Calculated properties

We ran HSE06 hybrid DFT on the (11-20) face of Ti2CAs [R-3m, no. 166] (slab thickness = 9.5 Å) and found that its theoretical VBM–CBM gap is 0.00 eV.

We ran DFT (PBEsol) on the (010) surface of WCo5Pt6 [Cmmm] (17.0 Å film) and found that its surface energy σ is 2.53 J/m2.

We ran HSEsol+SOC on a (10-10) thin film of SnIn2Rh2 (≈8-Å-thick layer with the outermost In substituted by Ga, indices in the ordered crystal's lattice basis) and found that its theoretical VBM–CBM gap is 0.00 eV.

We ran PET-OMAD-S (machine-learned potential) on BaSb2P [C2/m, no. 12] and found that its Voigt–Reuss–Hill shear modulus is 16.76 GPa, its Hill-averaged Young's modulus is 43.27 GPa, its frequency of the highest optical mode at Γ in the computed cell is 418.8 1/cm, its VRH Poisson's ratio is 0.291, its polycrystalline longitudinal sound velocity is 3.212 km s⁻¹ and its speed of sound (shear waves, polycrystal) is 1.745 km s⁻¹.